Computed values

RbAgNb4P2S20 (P1) | r2SCAN+rVV10 | mean atoms-in-molecules (AIM) charge on Rb 0.87 e | mean atoms-in-molecules (AIM) charge on Ag 0.46 e | mean atoms-in-molecules (AIM) charge on Nb 1.72 e | mean atoms-in-molecules (AIM) charge on P 1.64 e | mean atoms-in-molecules (AIM) charge on S -0.57 e
Sr2In7Ga (P-4m2) | r2SCAN meta-GGA | mean atoms-in-molecules (AIM) charge on Sr 1.42 e | mean atoms-in-molecules (AIM) charge on In -0.35 e | mean atoms-in-molecules (AIM) charge on Ga -0.37 e
AgBiSn2S4 (P2/m) | r2SCAN meta-GGA | mean atoms-in-molecules (AIM) charge on Ag 0.47 e | mean atoms-in-molecules (AIM) charge on Bi 1.27 e | mean atoms-in-molecules (AIM) charge on Sn 1.09 e | mean atoms-in-molecules (AIM) charge on S -0.98 e
Ca2MgGe2O7 (P-421m) | r2SCAN meta-GGA | mean atoms-in-molecules (AIM) charge on Ca 1.66 e | mean atoms-in-molecules (AIM) charge on Mg 1.74 e | mean atoms-in-molecules (AIM) charge on Ge 2.39 e | mean atoms-in-molecules (AIM) charge on O -1.41 e
LaNiIn4 (Pmma) | r2SCAN meta-GGA | mean atoms-in-molecules (AIM) charge on La 1.33 e | mean atoms-in-molecules (AIM) charge on Ni -0.58 e | mean atoms-in-molecules (AIM) charge on In -0.19 e
CoNi4Ga5 (P4/mmm) | r2SCAN meta-GGA | mean atoms-in-molecules (AIM) charge on Co -0.32 e | mean atoms-in-molecules (AIM) charge on Ni -0.34 e | mean atoms-in-molecules (AIM) charge on Ga 0.34 e
SrRh6Si4 (P-6m2) | r2SCAN meta-GGA | mean atoms-in-molecules (AIM) charge on Sr 1.35 e | mean atoms-in-molecules (AIM) charge on Rh -0.65 e | mean atoms-in-molecules (AIM) charge on Si 0.64 e
SrYAgS3 (Pnma) | r2SCAN meta-GGA | mean atoms-in-molecules (AIM) charge on Ag 0.20 e | mean atoms-in-molecules (AIM) charge on Sr 1.57 e | mean atoms-in-molecules (AIM) charge on Y 2.02 e | mean atoms-in-molecules (AIM) charge on S -1.26 e
SrMg5Ag2 (Immm) | r2SCAN meta-GGA | mean atoms-in-molecules (AIM) charge on Sr 1.36 e | mean atoms-in-molecules (AIM) charge on Mg 1.01 e | mean atoms-in-molecules (AIM) charge on Ag -3.21 e
Ca3WO6 (P21/c) | r2SCAN meta-GGA | mean atoms-in-molecules (AIM) charge on Ca 1.60 e | mean atoms-in-molecules (AIM) charge on W 3.15 e | mean atoms-in-molecules (AIM) charge on O -1.32 e
YSc2 (Cm) | r2SCAN meta-GGA | mean atoms-in-molecules (AIM) charge on Y 0.20 e
LaScAu4Zn2 (R-3m) | r2SCAN meta-GGA | mean atoms-in-molecules (AIM) charge on La 1.67 e | mean atoms-in-molecules (AIM) charge on Sc 1.67 e | mean atoms-in-molecules (AIM) charge on Au -1.02 e | mean atoms-in-molecules (AIM) charge on Zn 0.38 e